Calculated properties

Task: estimate the LAK on r²SCAN geometries result for a Zn atom (bonded to 4 O at 1.88 to 2.14 Å) in amorphous gallium zinc oxide with an atomic Ga:Zn ratio of 2:1 (defect-free, quenched sample 6) (remark: such values missed their lab check; a learned potential made the glass; the sign means little, as η is near 1).
Answer: ⁶⁷Zn NMR quadrupolar coupling parameter C_Q 27.2 MHz

Task: estimate the LAK on r²SCAN geometries result for a Zn atom (bonded to 4 O; 3.14 Å from the defect) at an O vacancy holding one H (charge +1; as H on metal; the missing O was bonded to 1 Ga and 3 Zn; nearest metals Zn at 1.8 Å, Zn at 1.9 Å, Zn at 2.8 Å, Ga at 3.0 Å and Zn at 3.2 Å) in amorphous Ga-Zn oxide (Ga:Zn = 1:2) (remark: such values missed their lab check; a learned potential made the glass; includes a lasting rearrangement of the glass).
Answer: ⁶⁷Zn NMR quadrupolar coupling parameter C_Q -37.0 MHz

Q: What does r2SCAN give for a Zn atom (bonded to 4 O; to 5 O without the defect; 3.64 Å from the defect) at interstitial H (charge -1; as H on metal; nearest metals Zn at 1.7 Å, Zn at 1.8 Å, Zn at 1.9 Å, Ga at 3.5 Å and In at 3.5 Å) in a-InGaZnO (In:Ga:Zn = 2:1:3) (remark: such values missed their lab check; a learned potential made the glass; usually not the lowest form at this charge; includes a lasting rearrangement of the glass)?
A: The ⁶⁷Zn NMR quadrupolar coupling parameter C_Q is -21.8 MHz and the asymmetry parameter of the nuclear quadrupole interaction is 0.74.

Task: estimate the r²SCAN with semicore states result for a Zn atom (bonded to 4 O at 1.90 to 2.09 Å) in amorphous In-Zn oxide (In:Zn = 1:2) (defect-free, quenched sample 6) (remark: such values missed their lab check; a learned potential made the glass).
Answer: ⁶⁷Zn NMR quadrupolar coupling parameter C_Q 26.4 MHz

Q: What does r2SCAN give for a Zn atom (neighbours O at 1.86, 1.87 and 1.94 Å; nearest metal Zn at 3.03 Å; 2.13 Å from the defect) at an O vacancy (charge +2; the missing O was bonded to 1 In and 3 Zn; nearest metals Zn at 2.1 Å, Zn at 2.1 Å, In at 2.5 Å, Zn at 2.8 Å and In at 3.3 Å) in amorphous In-Zn oxide (In:Zn = 1:3) (remark: such values missed their lab check; a learned potential made the glass)?
A: The ⁶⁷Zn NMR quadrupolar coupling parameter C_Q is 52.8 MHz and the asymmetry parameter of the nuclear quadrupole interaction is 0.43.

Task: estimate the LAK on r²SCAN geometries result for a Zn atom (bonded to 3 O; 3.44 Å from the defect) at an O vacancy holding two H (charge 0; as two H on metals; the missing O was bonded to 3 Ga; nearest metals Ga at 1.7 Å, Ga at 1.9 Å, Ga at 2.3 Å, Ga at 3.3 Å and Ga at 3.4 Å) in amorphous gallium zinc oxide with an atomic Ga:Zn ratio of 5:1 (remark: such values missed their lab check; a learned potential made the glass).
Answer: ⁶⁷Zn NMR quadrupolar coupling parameter C_Q 43.4 MHz

Q: What does LAK on r²SCAN geometries give for a Zn atom (bonded to 4 O; 3.78 Å from the defect) at an O vacancy (charge +2; the missing O was bonded to 1 Ga and 2 Zn; nearest metals Ga at 2.4 Å, Zn at 2.7 Å, Zn at 2.7 Å, Zn at 2.7 Å and Zn at 2.8 Å) in amorphous gallium zinc oxide with an atomic Ga:Zn ratio of 1:5 (remark: such values missed their lab check; a learned potential made the glass)?
A: The ⁶⁷Zn NMR quadrupolar coupling parameter C_Q is 29.3 MHz.

Task: estimate the HSE06 on r²SCAN geometries result for a Zn atom (bonded to 4 O; 3.43 Å from the defect) at interstitial H (charge +1; as a hydroxyl; nearest metals Zn at 2.3 Å, In at 2.4 Å, Ga at 2.6 Å, In at 2.6 Å and Ga at 2.8 Å) in a-InGaZnO (In:Ga:Zn = 1:2:1) (remark: such values missed their lab check; a learned potential made the glass).
Answer: ⁶⁷Zn NMR quadrupolar coupling parameter C_Q 24.5 MHz

Task: estimate the r²SCAN with semicore states result for a Zn atom (bonded to 4 O at 1.95 to 2.03 Å) in amorphous gallium zinc oxide with an atomic Ga:Zn ratio of 1:1 (defect-free, quenched sample 4) (remark: such values missed their lab check; a learned potential made the glass).
Answer: ⁶⁷Zn NMR quadrupolar coupling parameter C_Q 14.1 MHz

Task: estimate the LAK on r²SCAN geometries result for a Zn atom (bonded to 4 O; 2.57 Å from the defect) at interstitial H (charge +1; as a hydroxyl; nearest metals Zn at 2.4 Å, Zn at 2.4 Å, Zn at 2.6 Å, Zn at 2.6 Å and In at 2.7 Å) in amorphous In-Zn oxide (In:Zn = 1:5) (remark: such values missed their lab check; a learned potential made the glass).
Answer: ⁶⁷Zn NMR quadrupolar coupling parameter C_Q -9.6 MHz

Q: What does HSE06 on r²SCAN geometries give for a Zn atom (bonded to 4 O and 1 H; to 4 O without the defect; 2.04 Å from the defect) at an O vacancy with one H 4.2 Å away (charge -1; as H on metal; the missing O was bonded to 1 In and 3 Zn; the metals nearest to the vacant site are Ga at 1.5 Å, In at 1.8 Å, Zn at 2.5 Å, Zn at 2.6 Å and Zn at 3.3 Å) in amorphous In-Ga-Zn oxide (In:Ga:Zn = 1:1:4) (remark: such values missed their lab check; a learned potential made the glass; metals trap two of the electrons, and in HSE06 such forms are almost never as stable as charge +1)?
A: The ⁶⁷Zn NMR quadrupolar coupling parameter C_Q is 19.5 MHz.

Q: What does r2SCAN give for a Zn atom (bonded to 4 O; 2.76 Å from the defect) at an O vacancy (charge 0; the missing O was bonded to 3 Ga; nearest metals Ga at 2.2 Å, Ga at 2.3 Å, Ga at 2.3 Å, Zn at 2.8 Å and Ga at 3.1 Å) in amorphous In-Ga-Zn oxide (In:Ga:Zn = 1:4:1) (remark: such values missed their lab check; a learned potential made the glass; includes a lasting rearrangement of the glass)?
A: The ⁶⁷Zn NMR quadrupolar coupling parameter C_Q is 21.1 MHz and the asymmetry parameter of the nuclear quadrupole interaction is 0.56.